Computed values

When an O atom (neighbours Ga at 1.87 Å (which has 5 O), In at 2.10 Å (5 O), In at 2.12 Å (4 O); 2.5 Å from the defect) at an O vacancy holding two H (charge 0; as two H on metals; the missing O was bonded to 3 In and 1 Zn; nearest metals Zn at 1.9 Å, In at 2.2 Å, In at 2.2 Å, In at 2.3 Å and Ga at 3.1 Å) in melt-quenched amorphous InGaZnO4 (quench rate 3 K/ps) is calculated with LAK ΔSCF on r2SCAN geometries (remark: not checked against measurements; a learned potential made the glass), the O 1s XPS binding energy shift vs. the mean over O atoms in the defect-free film is -0.18 eV.